Computed values

high-pressure clinoenstatite (MgSiO3) (space group #15), gallium dopant on a magnesium site (site 1 of 2), on 1 of 12 sublattice sites / r²SCAN-L (remark: doubtful: it includes the strain energy of another functional's geometry) / substitution energy: 5.14 eV